Interstitial F in weberite-type La3TaO7 (Cmcm) was studied in the study of a defect (r2SCAN, against HSE06's band edges), where its defect formation enthalpy at mid-gap EF under the growth conditions most favourable to the defect equals 0.53 eV and its F_i formation energy (EF at midgap, elemental F reference) equals -3.01 eV. The point defect Si_V in V8BaO21 (P-1) was studied in the study of a defect (r2SCAN, against HSE06's band edges), where its defect formation enthalpy at mid-gap EF under the growth conditions most favourable to the defect equals 2.00 eV. The point defect Co_Si in monoclinic Cu2SiS3 was studied in the study of a defect (r2SCAN, against HSE06's band edges), where its defect formation enthalpy at mid-gap EF under the growth conditions most favourable to the defect equals 0.92 eV. Within the study of a defect (r2SCAN+rVV10, against HSE06's band edges), the point defect Ge_Te in Cd3MgTe4 (P-43m) is found to have a defect formation enthalpy at mid-gap EF under the growth conditions most favourable to the defect of 2.27 eV. The point defect P_S in Sc2CS (P63/mmc) was studied in the study of a defect (r2SCAN+rVV10, against HSE06's band edges), where its defect formation enthalpy at mid-gap EF under the growth conditions most favourable to the defect equals 0.87 eV. Within the study of a defect (r2SCAN, against HSE06's band edges, with one trapped carrier's self-interaction removed), the point defect O_i in Be2CdSe3 (Fdd2) is found to have a defect formation enthalpy at mid-gap EF under the growth conditions most favourable to the defect of 2.26 eV and a ΔEf of the interstitial (EF at mid-gap, μ of the pure element) of -1.82 eV. N on O's site in SiO2 (Cm) was studied in the study of a defect (r2SCAN, against HSE06's band edges), where its defect formation enthalpy at mid-gap EF under the growth conditions most favourable to the defect equals 2.54 eV. Within the study of a defect (r2SCAN+rVV10, against HSE06's band edges), the point defect Mn_In in AlInCu2Te4 (I-4) is found to have a defect formation enthalpy at mid-gap EF under the growth conditions most favourable to the defect of -0.22 eV. Within the study of a defect (r2SCAN+rVV10, against HSE06's band edges, with one trapped carrier's self-interaction removed), S on Se's site in Se2O5 (P21/c) is found to have a defect formation enthalpy at mid-gap EF under the growth conditions most favourable to the defect of -0.49 eV. The point defect Ag_i in orthorhombic TiY2O5 (Pnma) was studied in the study of a defect (r2SCAN, against HSE06's band edges), where its defect formation enthalpy at mid-gap EF under the growth conditions most favourable to the defect equals 2.03 eV and its Ag_i formation energy (EF at midgap, elemental Ag reference) equals 2.03 eV. Within the study of a defect (r2SCAN+rVV10, against HSE06's band edges), the point defect Na_i in As2Se2S (C2/m) is found to have a defect formation enthalpy at mid-gap EF under the growth conditions most favourable to the defect of 0.42 eV and a ΔEf of the interstitial (EF at mid-gap, μ of the pure element) of -1.84 eV. The point defect Ti_Si in 2H-SiC (P63mc) was studied in the study of a defect (r2SCAN, against HSE06's band edges), where its defect formation enthalpy at mid-gap EF under the growth conditions most favourable to the defect equals 2.31 eV. Within the study of a defect (r2SCAN, against HSE06's band edges, with one trapped carrier's self-interaction removed), the point defect Na_Ga in Al7GaO12 (R-3) is found to have a defect formation enthalpy at mid-gap EF under the growth conditions most favourable to the defect of 0.82 eV. Within the study of a defect (r2SCAN, against HSE06's band edges), the point defect Ni_i in alpha-WSnO4 is found to have a defect formation enthalpy at mid-gap EF under the growth conditions most favourable to the defect of 0.99 eV and a ΔEf of the interstitial (EF at mid-gap, μ of the pure element) of 0.57 eV. Within the study of a defect (r2SCAN, against HSE06's band edges), the point defect Al_i in Hg2Ge2AsP3 (C2) is found to have a defect formation enthalpy at mid-gap EF under the growth conditions most favourable to the defect of 2.74 eV and a ΔEf of the interstitial (EF at mid-gap, μ of the pure element) of 1.26 eV. The point defect Ag_i in Sc2O3 (R-3c) was studied in the study of a defect (r2SCAN, against HSE06's band edges), where its defect formation enthalpy at mid-gap EF under the growth conditions most favourable to the defect equals 4.39 eV and its Ag_i formation energy (EF at midgap, elemental Ag reference) equals 4.39 eV. Within the study of a defect (r2SCAN, against HSE06's band edges), Pd on Ga's site in Ga7BN8 (Cm) is found to have a defect formation enthalpy at mid-gap EF under the growth conditions most favourable to the defect of 5.41 eV. Within the study of a defect (r2SCAN, against HSE06's band edges), the point defect Cr_Ge in BeGeAsP (Cc) is found to have a defect formation enthalpy at mid-gap EF under the growth conditions most favourable to the defect of 1.36 eV. The point defect Na_i in Sn3S4 (C2/m) was studied in the study of a defect (r2SCAN+rVV10, against HSE06's band edges), where its defect formation enthalpy at mid-gap EF under the growth conditions most favourable to the defect equals -0.28 eV and its ΔEf of the interstitial (EF at mid-gap, μ of the pure element) equals -2.40 eV. The point defect Te_Zr in orthorhombic Zr3N4 was studied in the study of a defect (r2SCAN, against HSE06's band edges), where its defect formation enthalpy at mid-gap EF under the growth conditions most favourable to the defect equals 4.07 eV. The point defect H_i in Pt3Ce3Sb4 (I-43d) was studied in the study of a defect (r2SCAN+rVV10, against HSE06's band edges), where its defect formation enthalpy at mid-gap EF under the growth conditions most favourable to the defect equals 1.00 eV. Interstitial F in Ag2AlBS4 (I-4) was studied in the study of a defect (r2SCAN, against HSE06's band edges), where its defect formation enthalpy at mid-gap EF under the growth conditions most favourable to the defect equals 1.38 eV and its ΔEf of the interstitial (EF at mid-gap, μ of the pure element) equals -2.72 eV. Within the study of a defect (r2SCAN, against HSE06's band edges), the point defect Ni_In in wurtzite InAs (P63mc) is found to have a defect formation enthalpy at mid-gap EF under the growth conditions most favourable to the defect of 1.67 eV. Within the study of a defect (r2SCAN, against HSE06's band edges), the point defect Ti_Ag in Ag3NSeO3 (R3c) is found to have a defect formation enthalpy at mid-gap EF under the growth conditions most favourable to the defect of 2.70 eV. The point defect Al_Ti in Ti8SrBa7O24 (I4mm) was studied in the study of a defect (r2SCAN, against HSE06's band edges), where its defect formation enthalpy at mid-gap EF under the growth conditions most favourable to the defect equals 0.29 eV. The point defect N_i in In4Te3 (Pnnm) was studied in the study of a defect (r2SCAN+rVV10, against HSE06's band edges), where its defect formation enthalpy at mid-gap EF under the growth conditions most favourable to the defect equals 3.02 eV and its ΔEf of the interstitial (EF at mid-gap, μ of the pure element) equals 1.99 eV. Within the study of a defect (r2SCAN+rVV10, against HSE06's band edges), Cr on Ti's site in TiNF (Pmmn) is found to have a defect formation enthalpy at mid-gap EF under the growth conditions most favourable to the defect of 0.62 eV. Within the study of a defect (r2SCAN, against HSE06's band edges), the point defect V_Cu in alpha-Cu2BaSe2 is found to have a defect formation enthalpy at mid-gap EF under the growth conditions most favourable to the defect of -0.44 eV. The point defect Sb_Si in BeMgSi2P4 (I-4) was studied in the study of a defect (r2SCAN, against HSE06's band edges), where its defect formation enthalpy at mid-gap EF under the growth conditions most favourable to the defect equals 0.92 eV and its formation energy of the defect on its preferred site (Fermi level at midgap, most favourable chemical potentials) equals 0.92 eV. The point defect Mg_Ga in Ga2SiS (I-42d) was studied in the study of a defect (r2SCAN, against HSE06's band edges), where its defect formation enthalpy at mid-gap EF under the growth conditions most favourable to the defect equals 1.83 eV. Within the study of a defect (r2SCAN, against HSE06's band edges), the point defect Bi_Sn in chalcopyrite SnBeP2 is found to have a defect formation enthalpy at mid-gap EF under the growth conditions most favourable to the defect of 1.70 eV. Interstitial H in Mg2CdSe3 (Cc) was studied in the study of a defect (r2SCAN+rVV10, against HSE06's band edges), where its defect formation enthalpy at mid-gap EF under the growth conditions most favourable to the defect equals 1.76 eV.